Calculated properties

crystal & case & method & Mn–N(ligand amine) distance (mean) [Å] & mean Mn–O(hydroxido) bond length [Å] & average Mn–Ow bond distance [Å] & no. of H-bonds donated to outer H₂O & number of HOH···solute hydrogen bonds from the outer waters \\
\hline
[Mn(NH₂OH)(OH)(H₂O)₄]⁺ cation in water & octahedral, sextet, ligand bound by 1 amine N, protonated at O on N; ligand, in any protonation state: hydroxylamine & B3LYP-D4/C-PCM with 12 explicit outer waters & 2.327 & 2.114 & 2.253 & 8 & 6 \\